Simulation summary

formula; case; functional; remark; only stable charge state within the gap of amorphous Si3N4 [e]
O vacancy close to the interface between SiO2 and the underlying Si3N4; 1.4 Å into the amorphous SiO2 from interface 2, at a site bonded to 2 Si; TASK; "one site in one model; shallow levels aren't counted; the defect moves or rebonds away from this site"; 0.00